1. ordered Hf0.5Zr0.25Ti0.25O2 in P2, monoclinic, -2% equibiaxial strain in (001): DFT (PBEsol) d_max from Ti to its first coordination shell 2.045 Å, strain component in the direction normal to (001) 2.846 %
2. Ti5CN4 in C2/m, monoclinic, -3% equibiaxial strain in (001): DFT (PBEsol) d_max from Ti to its first coordination shell 2.148 Å, strain component in the direction normal to (001) 1.653 %